First-principles data

[PBEsol] Mn2NiCu (space group R3m): formation enthalpy = 0.05 eV/atom
[PBE] ZnCr2Te4 (space group Fd-3m): formation enthalpy = -0.27 eV/atom
[PBE] LiCr2InF8 (space group I422): formation enthalpy = -2.46 eV/atom
[PBE+U] K2Cr2Sb2O7 (space group C2/m): formation enthalpy = -1.89 eV/atom
[PBEsol] MnAg3 (space group Pmm2): formation enthalpy = 0.23 eV/atom
[PBEsol] Ba2BiTaO6 (space group Amm2), starting from the Amm2 structure: formation enthalpy = -2.50 eV/atom
[PBEsol] ordered HgS0.25Se0.5Te0.25 (space group P3m1): formation enthalpy = -0.16 eV/atom
[PET-MAD-S 1.6 (machine-learned potential)] CsRbScTlCl6 (space group F-43m): formation enthalpy = -2.17 eV/atom
[r²SCAN] PbBi2SnO6 (space group R32) (remark: doubtful: it includes the strain energy of another functional's geometry): formation enthalpy = -1.21 eV/atom
[MACE-MPA-0 (machine-learned potential)] Mn2CoCuGe2 (space group P-6m2): formation enthalpy = -0.13 eV/atom
[PBE+D3(BJ)] MoSSe (space group P-6m2): formation enthalpy = -0.84 eV/atom
[SevenNet-l3i5 (machine-learned potential)] CuZnSe2 (space group Pmc21): formation enthalpy = -0.37 eV/atom